Calculations on the (114) surface of Pt2Cd in I41/amd with RPBE yield an electron work function of 4.60 eV.

With r²SCAN, we obtain for the (110) face of Ti4Mo2Si5 in Ibam, no. 72 an electron work function of 4.85 eV.

With r²SCAN, we obtain for the (010) face of CoAlSi in P2_1/m, no. 11 (spin-restricted) an electron work function of 4.85 eV.

With r²SCAN, we obtain for the (21-30) face of YRh5 in P6/mmm, no. 191 an electron work function of 4.08 eV.

Calculations on the (10-11) face of Zr3Ti2Si3 in P6_3/mcm, no. 193 with GGA-PBEsol yield an electron work function of 3.43 eV.

With r²SCAN, we obtain for the (111) face of Ti2MoIr in Fm-3m, no. 225 an electron work function of 3.65 eV.

Calculations on the (103) surface of LaNi2SnSb in P4/nmm (no spin) with r²SCAN yield an electron work function of 4.01 eV.

With r²SCAN, we obtain for the (10-13) surface of Zr2NbB6 in P6/mmm an electron work function of 4.23 eV.

Calculations on the (0001) surface of Ti4GaN2 in P63/mmc with r²SCAN yield an electron work function of 4.76 eV.

Calculations on the (110) surface of ZrTiZn2 in P4/mmm with r²SCAN yield an electron work function of 4.16 eV.

Calculations on the (041) face of TiTe5 in Cmcm, no. 63 with optB86b-vdW yield an electron work function of 4.71 eV.

With r²SCAN, we obtain for the (010) face of Ca2Zn5Si in Amm2, no. 38 an electron work function of 3.49 eV.

With r²SCAN, we obtain for the (11-21) face of KPt3Ga2 in P6/mmm, no. 191 an electron work function of 3.87 eV.

With r²SCAN, we obtain for the (221) face of Y3Ge2 in P4/mbm, no. 127 an electron work function of 3.41 eV.

With r²SCAN, we obtain for the (111) face of scandium monogermanide (ScGe) in Cmcm, no. 63 an electron work function of 4.15 eV.

Calculations on the (101) face of KSrBi2 in C2/m, no. 12 with r²SCAN yield an electron work function of 2.75 eV.

Calculations on the (010) face of Sc2ZrN in Immm, no. 71 with r²SCAN yield an electron work function of 2.92 eV.

With r²SCAN, we obtain for the (132) face of La6PtAg5 in Cmmm, no. 65 an electron work function of 2.98 eV.

Calculations on the (331) face of Co2AlSi in Fm-3m, no. 225 with r²SCAN yield an electron work function of 4.56 eV.

With r²SCAN, we obtain for the (20-21) surface of Ti3Al in P63/mmc an electron work function of 4.10 eV.

With r²SCAN+rVV10, we obtain for the (110) surface of MgPdIn in F-43m an electron work function of 4.07 eV.

Calculations on the (310) face of Zr2AlSi2 in P4/mbm, no. 127 with r²SCAN yield an electron work function of 3.84 eV.

With r²SCAN, we obtain for the (110) face of LiPdTe in F-43m, no. 216 an electron work function of 4.54 eV.

With r²SCAN, we obtain for the (111) face of Ti2Co7 in Fmmm, no. 69 an electron work function of 3.75 eV.

With r²SCAN+rVV10, we obtain for the (10-17) surface of Sc8N5 in R-3m an electron work function of 3.16 eV.

Calculations on the (130) face of Sc6SiS4 in Cmcm, no. 63 with r²SCAN+rVV10 yield an electron work function of 3.25 eV.

With r²SCAN, we obtain for the (211) face of Pd3Ag2S in P4_132, no. 213 an electron work function of 4.66 eV.

Calculations on the (11-23) surface of YScAl in P63/mmc with r²SCAN yield an electron work function of 3.35 eV.

Calculations on the (211) face of B2 MnNi in Pm-3m, no. 221 with r²SCAN yield an electron work function of 4.23 eV.

Calculations on the (110) face of NiZnBi in F-43m, no. 216 (spin-restricted) with r²SCAN yield an electron work function of 4.43 eV.

With GGA-PBEsol, we obtain for the (10-14) face of UNbC2 in R-3m, no. 166 an electron work function of 3.05 eV.

With r²SCAN, we obtain for the (001) face of Pr2MgIr2 in Immm, no. 71 an electron work function of 2.40 eV.